{"formula": "clean Si0.5Ge0.5(100)-p(2×2) with buckled dimers", "case": "surface Ge atom (bonded to 3 Si, and to C of the adsorbate; 0.5 Å below the adsorbate-free surface's top heavy atom) beside intact adsorbed hexafluoroacetylacetone (enol), adsorbed at an areal density of 0.82/nm²", "xc": "r2SCAN+rVV10", "remark": "one random arrangement of the alloy", "distance from Ge to its nearest bonded Si neighbour [Å]": 2.39, "largest bonded Ge–Si distance [Å]": 2.41, "distance from surface Ge to the bonded C atom of the adsorbate [Å]": 2.03}